Simulation summary

Task: estimate the r2SCAN+SOC result for V5Ni4Pt in P4/mmm, tetragonal.
Answer: magnetic anisotropy constant K 0.060 MJ/m³ and MAE 0.0092 meV per magnetic atom

Task: estimate the r2SCAN+SOC result for CrNi2Rh3 in Cmmm.
Answer: magnetic anisotropy constant K 1.27 MJ/m³ and MAE 0.20 meV per magnetic atom

Q: What does r2SCAN+SOC give for Fe(SeO4)F in C2/c?
A: The magnetic anisotropy constant K is 0.085 MJ/m³ and the MAE is 0.048 meV per magnetic atom.

Q: What does r2SCAN+SOC give for CaNi4Zn in P-6m2?
A: The magnetic anisotropy constant K is -0.32 MJ/m³ and the MAE is -0.041 meV per magnetic atom.

Q: What does r2SCAN+SOC give for Rh3Pd2Pt3 in C2/m?
A: The magnetic anisotropy constant K is 6.74 MJ/m³, the MAE is 1.6 meV per magnetic atom, the anisotropy field is 41 T, the magnetic hardness parameter is 6.99 and the theoretical maximum energy product is 35 kJ/m³.

Task: estimate the r2SCAN+SOC result for V2NiIr9 in P4/mmm, tetragonal.
Answer: magnetic anisotropy constant K 0.091 MJ/m³ and MAE 0.093 meV per magnetic atom

Q: What does r2SCAN+SOC give for Zr3Mn in Cmcm?
A: The magnetic anisotropy constant K is 0.087 MJ/m³ and the MAE is 0.046 meV per magnetic atom.

Task: estimate the r2SCAN+SOC result for HfVSe4 in C2/m, monoclinic.
Answer: magnetic anisotropy constant K 0.17 MJ/m³

Q: What does r2SCAN+SOC give for SrCa2LaCo in P4/mmm?
A: The magnetic anisotropy constant K is -0.069 MJ/m³ and the MAE is -0.079 meV per magnetic atom.

Task: estimate the r2SCAN+SOC result for Co2ZnB in C2/m, monoclinic.
Answer: magnetic anisotropy constant K 0.0003 MJ/m³ and MAE 0.00 meV per magnetic atom

Task: estimate the r2SCAN+SOC result for CrPd3Au4 in Immm, orthorhombic.
Answer: magnetic anisotropy constant K 0.30 MJ/m³ and MAE 0.24 meV per magnetic atom

Q: What does r2SCAN+SOC give for Ti2Fe3Ge in R-3m?
A: The magnetic anisotropy constant K is -0.40 MJ/m³ and the MAE is -0.067 meV per magnetic atom.

Task: estimate the r2SCAN+SOC result for MgMnPd14 in P4/mmm.
Answer: magnetic anisotropy constant K -0.14 MJ/m³ and MAE -0.20 meV per magnetic atom

Q: What does r2SCAN+SOC give for Fe2Rh3Pt3 in Pmmm?
A: The magnetic anisotropy constant K is 1.35 MJ/m³, the MAE is 0.48 meV per magnetic atom, the anisotropy field is 3.7 T, the magnetic hardness parameter is 1.43 and the theoretical maximum energy product is 167 kJ/m³.

Task: estimate the r2SCAN+SOC result for K2ReCl4F2 in I4/mmm, tetragonal.
Answer: magnetic anisotropy constant K 1.92 MJ/m³ and MAE 2.5 meV per magnetic atom

Q: What does r2SCAN+SOC give for Rh2MnGa in P4/mmm, tetragonal?
A: The magnetic anisotropy constant K is 0.22 MJ/m³ and the MAE is 0.076 meV per magnetic atom.

Q: What does r2SCAN+SOC give for MnIr3 in I4/mmm, tetragonal?
A: The magnetic anisotropy constant K is -2.25 MJ/m³ and the MAE is -0.78 meV per magnetic atom.

Q: What does r2SCAN+SOC give for V3MnAl2 in P4mm, tetragonal?
A: The magnetic anisotropy constant K is 0.12 MJ/m³ and the MAE is 0.015 meV per magnetic atom.

Task: estimate the r2SCAN+SOC result for Fe14GaAl in Cmmm, orthorhombic.
Answer: magnetic anisotropy constant K 0.076 MJ/m³, MAE 0.0065 meV per magnetic atom, anisotropy field 0.087 T, magnetic hardness parameter 0.14 and theoretical maximum energy product 146 kJ/m³

Task: estimate the r2SCAN+SOC result for Hf2CoIr in P4/mmm, tetragonal.
Answer: magnetic anisotropy constant K 0.53 MJ/m³ and MAE 0.22 meV per magnetic atom

Task: estimate the r2SCAN+SOC result for SrCrN2 in P21/c.
Answer: magnetic anisotropy constant K 0.079 MJ/m³ and MAE 0.029 meV per magnetic atom

Task: estimate the r2SCAN+SOC result for Cr4GaC2S in P-6m2, hexagonal.
Answer: magnetic anisotropy constant K -0.66 MJ/m³ and MAE -0.097 meV per magnetic atom

Q: What does r2SCAN+SOC give for Ni2WSe4 in I-42m, tetragonal?
A: The magnetic anisotropy constant K is 0.26 MJ/m³ and the MAE is 0.13 meV per magnetic atom.

Task: estimate the r2SCAN+SOC result for ScVSb in Pnma.
Answer: magnetic anisotropy constant K 0.0050 MJ/m³ and MAE 0.0019 meV per magnetic atom

Q: What does r2SCAN+SOC give for CrNi6Cu in P4/mmm?
A: The magnetic anisotropy constant K is -0.040 MJ/m³ and the MAE is -0.011 meV per magnetic atom.

Q: What does r2SCAN+SOC give for Hf6MnGe2 in P-62m, hexagonal?
A: The magnetic anisotropy constant K is -1.26 MJ/m³ and the MAE is -1.4 meV per magnetic atom.

Q: What does r2SCAN+SOC give for RaZnCm2S5 in I4/mcm?
A: The magnetic anisotropy constant K is 0.68 MJ/m³ and the MAE is 0.45 meV per magnetic atom.

Task: estimate the r2SCAN+SOC result for CoNiCuGe in F-43m.
Answer: magnetic anisotropy constant K 0.19 MJ/m³ and MAE 0.055 meV per magnetic atom

Task: estimate the r2SCAN+SOC result for Ce2Fe2O5S2 in I4/mmm.
Answer: magnetic anisotropy constant K -0.72 MJ/m³ and MAE -0.38 meV per magnetic atom

Q: What does r2SCAN+SOC give for LuCrOS2 in C2/m, monoclinic?
A: The magnetic anisotropy constant K is 0.027 MJ/m³ and the MAE is 0.013 meV per magnetic atom.

Task: estimate the r2SCAN+SOC result for Co4AlGe in Pmc2_1, orthorhombic.
Answer: magnetic anisotropy constant K 0.78 MJ/m³, MAE 0.084 meV per magnetic atom, anisotropy field 2.4 T, magnetic hardness parameter 1.22 and theoretical maximum energy product 131 kJ/m³

Q: What does r2SCAN+SOC give for V3Co2Ga2 in R-3m, rhombohedral?
A: The magnetic anisotropy constant K is 0.065 MJ/m³ and the MAE is 0.0090 meV per magnetic atom.